Mg2ScSn (P4/mmm) was studied in PET-OMAD-S (machine-learned potential), where its average volume per atom equals 21.1 Å³/atom.